Simulation summary

Compound, Symmetry, System, Functional, Remark, Result, measured
3R-MoSe2, R3m, "sheet, 2 layers", LDA, -, CBM effective mass 0.66 m0, -
NiAs-type vanadium monophosphide (10-10) surface, -, 10.7 Å film, PBE, -, work function Φ 4.74 eV, -
cubic O6SbSr2V, "Fm-3m, No. 225", -, PBEsol, -, cell volume per atom 12.4 A^3/atom, -
rhombohedral FePdSi4, "R-3m, No. 166", -, PBEsol, -, average DOS within approximately ±0.4 eV of the Fermi level 0.403 states/eV per atom, -
monoclinic ordered Ga0.5Al0.5Sb, "Pm, No. 6", "neutral vacancy on the Sb sublattice (site 3 of 6), 24-atom cell, from the pure elements", PET-MAD-S 1.6 (machine-learned potential), -, energy of formation 3.80 eV, -
CuPt-ordered GaAlAs2, R3m, "(11-20) surface, 4.1 Å film", PBE+D3(BJ), -, calculated lowest direct band-gap energy E_dir 1.851 eV, -
matlockite-type SrFCl, P4/nmm, -, PBEsol, -, calculated widest band gap in the vicinity of the Fermi level 5.726 eV; calculated HOMO-LUMO energy gap ΔEHL 5.726 eV, -
WRuO4, Cmmm, "(100) surface, 10.1 Å film", PBE, -, average DOS within approximately ±0.2 eV of the Fermi level 0.593 states/eV per atom, -
orthorhombic Al2Cd (100) surface, "Immm, No. 71", 13.0 Å film, RPBE, -, specific surface energy 0.60 J/m2, -
orthorhombic Ag3BrCl2, "Immm, No. 71", -, HSE06@PBE, -, calculated energy gap 2.16 eV, -
orthorhombic O4TaTi, "Cmmm, No. 65", -, PBE, -, cell length a 6.674 Å; length of lattice vector b 6.811 Å; unit-cell edge length c 3.021 Å; calculated density 7.083 g/cm³; average nearest-neighbor distance 2.017 Å; shortest interatomic distance 2.010 Å, -
cubic MgO4Sc2, "Fd-3m, No. 227", -, PBE, -, calculated widest band gap in the vicinity of the Fermi level 3.934 eV; calculated HOMO-LUMO energy gap ΔEHL 3.934 eV, -
Co4NiSi10, C2/m, "Ge substituting for Si (site 4 of 5), 1 in 30", PBE, -, cell length a 6.575 Å; length of lattice vector b 3.801 Å; unit-cell edge length c 15.72 Å; ⟨d⟩ from the doped site to its 4 NNs 2.369 Å; atomic volume change ΔΩ/Ω0 0.559 %, -
L12 TiZn3 (111) surface, "Pm-3m, No. 221", 4.5 Å film, SevenNet-l3i5 (machine-learned potential), -, specific surface energy 1.18 J/m2, -
monoclinic ordered Cd0.25Hg0.25Zn0.5S (010) surface, "Cm, No. 8", 9.9 Å film, PBE, -, conduction band minimum below the vacuum level 3.77 eV, -
orthorhombic antimony tritelluride (Sb2Te3), "Pnma, No. 62", -, PET-OMat-S+D3(BJ) (machine-learned potential), without LO-TO splitting, maximum zone-center phonon frequency (no LO-TO splitting) 167 cm-1, Sb2Te3 (rhombohedral): highest zone-centre phonon 165 cm⁻¹ (A1g mode)
rhombohedral As2BeGe, "R3m, No. 160", -, LDA, -, average DOS within approximately ±0.2 eV of the Fermi level 0.060 states/eV per atom, -
In2GaSe4, P3m1, "sheet, 1 layer", PBE+D3(BJ), -, formation energy from the elements -0.40 eV/atom, -
GeSi5N8, I-4, "neutral N interstitial, 28-atom cell", PBEsol, -, largest host-atom relaxation distance 0.861 Å, -
Li4Ta3NbO12, R3, -, PBE, -, cell volume per atom 10.8 A^3/atom, -
alpha-quartz SiO2, P3121, "(0001) surface, 16.4 Å film", PBEsol, -, valence band maximum below the vacuum level 8.39 eV, SiO2 (amorphous): ionisation energy 9.4 eV
zinc-blende GaAs, F-43m, "neutral Ga vacancy, 54-atom cell", HSE06, doubtful, total spin magnetic moment of the cell 3 μ_B, -
CaPd2As2, I4/mmm, "(100) surface, 8.7 Å film", PBE, -, calculated energy gap 0.00 eV, "bulk CaPd2As2 (ThCr2Si2 type, collapsed tetragonal, I4/mmm): band gap 0 eV (a metal, no gap)"
monoclinic ordered Hf0.5Ti0.5SSe, "Cm, No. 8", "2D slab, 2 layers", LDA (VWN), doubtful, average DOS within approximately ±0.2 eV of the Fermi level 0.112 states/eV per atom, -